Q: What does r2SCAN meta-GGA give for AgCu7 (I4/mmm)?
A: The electronic density of states near the Fermi level (within about 0.2 eV) is 0.292 states/eV per atom.

Task: estimate the r2SCAN meta-GGA result for the Ti₅ZnSb₂ (101) surface (I4/mcm) (9.2 Å film).
Answer: electronic density of states near the Fermi level (within about 0.2 eV) 1.036 states/eV per atom

Task: estimate the DFT-LDA result for the Cu₂In₂Sb (110) surface (C2/m) (10.5 Å film).
Answer: electronic density of states near the Fermi level (within about 0.2 eV) 0.328 states/eV per atom

Q: What does HSE06 hybrid DFT give for the CaAu₂Al (100) surface (Pnma) (11.2 Å film)?
A: The electronic density of states near the Fermi level (within about 0.2 eV) is 0.394 states/eV per atom.

Q: What does BEEF-vdW give for the (110) surface of FeRhAl2 (P4/mmm) (6.2 Å film)?
A: The electronic density of states near the Fermi level (within about 0.2 eV) is 0.720 states/eV per atom, the near-E_F spin polarization is -49.83 % and the maximum spin magnetic moment on a single atom is 2.168 μ_B.

Task: estimate the r²SCAN+SOC result for the (110) surface of Nb5V (C2/m) (9.2 Å film).
Answer: electronic density of states near the Fermi level (within about 0.2 eV) 1.319 states/eV per atom

Task: estimate the DFT (PBEsol) result for the HfPd₂In (110) surface (P4/mmm) (4.7 Å film) (remark: doubtful).
Answer: electronic density of states near the Fermi level (within about 0.2 eV) 0.801 states/eV per atom

Task: estimate the r²SCAN+rVV10 result for SrAg₂GeSi (I4mm).
Answer: electronic density of states near the Fermi level (within about 0.2 eV) 0.283 states/eV per atom